formula & case & functional & remark & stable charge across the gap of Si [e] \\
\hline
interstitial H in the Si$_3$N$_4$/Si(111) interface region & 0.6 Å into the amorphous Si3N4 from interface 1, bonded to 1 N at charge +1, bonded to 1 Si at charge -1 & TASK & one site in one model; shallow levels aren't counted; its depth differs with its charge & 1 \\